Simulation summary

We ran PET-OMAD-S (machine-learned potential) on Cd5 Cu1 (space group Cmmm, #65) (remark: without LO-TO splitting) and found that its maximum zone-center phonon frequency (no LO-TO splitting) is 150 cm⁻¹.